Calculated properties

2H-gallium arsenide was studied in PET-OMat-S+D3(BJ) (machine-learned potential), where its E$_{form}$ equals -0.29 eV atom⁻¹. Measurements on GaAs (F-43m) find a formation enthalpy of -71 kJ/mol (298 K).